First-principles data

ZnSbF6 [R-3, No. 148] / DFT-r2SCAN / F 2p orbital occupancy per atom: 5.6 / occupied F 2p band centre relative to E_F: -5.86 eV